Crystal, Space group, Theory, Remark, Mixing enthalpy with respect to Pm-3m Mn3SnN and Pm-3m Ni3SnN [meV/atom]
SnNi2MnN, P4/mmm, LDA, doubtful: it includes the strain energy of another functional's geometry, -110.7